DFT results

HSE06 hybrid DFT predicts that the (Al_Si–Al_Si) defect complex in zircon-type ZrSiO4 (charge -1, spin 1/2, about Cs symmetry, nucleus: O with 1 Al at 1.81 Å and 2 Zr at 2.22 to 2.34 Å, with the most spin) (remark: this charge is never the stable one) has a p-orbital spin population in the atom's PAW sphere of 0.659 electrons.